Calculations on orthorhombic NbRuWTe<sub>6</sub> (space group Pmn2<sub>1</sub>, orthorhombic) with r²SCAN+rVV10 yield a decomposition energy (negative if stable) of 72 meV/atom, an energy of cohesion of 4.38 eV per atom and an electronic DOS g(E<sub>F</sub>) of 0.27 per eV per atom. Calculations on orthorhombic MgZnBeO<sub>3</sub> (space group Cmc2<sub>1</sub>, orthorhombic) with r²SCAN yield a decomposition energy (negative if stable) of 63 meV/atom. Calculations on triclinic Ba<sub>2</sub>PdMoTe<sub>4</sub> (space group P1, triclinic) with r²SCAN yield a decomposition energy (negative if stable) of 66 meV/atom, an energy of cohesion of 4.03 eV per atom and an electronic DOS g(E<sub>F</sub>) of 0.09 per eV per atom. Calculations on Ni2Au (space group P-3) with r²SCAN yield a decomposition energy (negative if stable) of 24 meV/atom. Calculations on orthorhombic BaCu<sub>2</sub>O<sub>3</sub> (space group Pnma, orthorhombic) with r²SCAN+U yield a decomposition energy (negative if stable) of 25 meV/atom. Calculations on triclinic Tl<sub>4</sub>Sb<sub>4</sub>TeS<sub>7</sub> (space group P1, triclinic) with vdW-DF-cx yield a decomposition energy (negative if stable) of 39 meV/atom. With r²SCAN+U, we obtain for monoclinic CaFeRuO<sub>4</sub> (space group P2<sub>1</sub>/c, monoclinic) a decomposition energy (negative if stable) of 59 meV/atom. Calculations on tetragonal Ca<sub>11</sub>La<sub>3</sub>Sm<sub>2</sub>O<sub>14</sub> (space group P4mm, tetragonal) with r²SCAN0 yield a decomposition energy (negative if stable) of 43 meV/atom.